Calculated properties

Compound & Symmetry & System & Method & Work function [eV] \\
\hline
ordered IrGe$_{0.5}$Si$_{0.5}$P & Pm, #6 & (010) surface & r2SCAN meta-GGA & 4.9 \\
Sc$_4$GaO & Cmcm, #63 & (010) surface & r2SCAN meta-GGA & 2.6 \\